Computed values

Compound, Symmetry, Case, Functional, Remark, Result
InPO4·2H2O, P21/c, "(001) surface, ending in H (out of OH2) over OH (out of OH2), O, O, P, InOH, O2H, O2H, InOH, P, O, O and OH2, from the bulk band edges", r2SCAN meta-GGA, -, electron affinity 3.32 eV
HgCd3Te4, I-42m, "point defect Te_i, in the growth that favours it most", r2SCAN+rVV10 with HSE06 band edges, -, formation energy with Fermi level at valence band top (charge +3) 1.90 eV; formation energy with Fermi level at valence band top (charge +2) 1.16 eV; formation energy with Fermi level at valence band top (charge +1) 1.34 eV; formation energy with Fermi level at valence band top (charge 0) 1.62 eV; formation energy with Fermi level at valence band top (charge -1) 3.66 eV
InGeS3, P-31m, "(10-13)-oriented surface, S termination above S, Ge (out of GeS), S (out of GeS), In, S and S, from the bulk band edges", r2SCAN+rVV10, -, electron affinity 4.87 eV
RuP3, P-1, "point defect V_P, site 2i at 0.16 0.78 0.34", r2SCAN with HSE06 band edges, further charges may be stable, emission width at 300 K (hole capture at charge 0) 0.20 eV
Gd3Co2Ge4, C2/m, "(001)-oriented surface, Ge termination above Gd and, on the other side, Gd termination above Co", r2SCAN meta-GGA, -, mean surface energy 1.15 J/m²; mean tensile surface stress averaged over directions 1.7 N/m
Mg2GeS4, Pnma, "S on Ge's site, in the growth that favours it most", r2SCAN with HSE06 band edges, -, formation energy with Fermi level at valence band top (charge +2) -0.58 eV; formation energy with Fermi level at valence band top (charge +1) 0.98 eV; formation energy with Fermi level at valence band top (charge 0) 2.17 eV; formation energy with Fermi level at valence band top (charge -1) 4.45 eV; formation energy with Fermi level at valence band top (charge -2) 7.02 eV
Hg2CdZnS4, I-42m, -, r2SCAN with HSE06 band edges, -, p type limit above valence band 0.05 eV; n type limit below conduction band -0.48 eV
Zn2InGaO5, P63/mmc, "(10-12) surface, ending in half a plane of O over O, half a plane of Ga, Zn, half a plane of O and O, from the bulk band edges", r2SCAN meta-GGA, -, ionization potential 6.29 eV